Calculations on tetragonal CdZnTe2 (P-4m2) (-1.6% uniaxial strain along [001]) with MS2 yield a volume of 31 Å³/atom.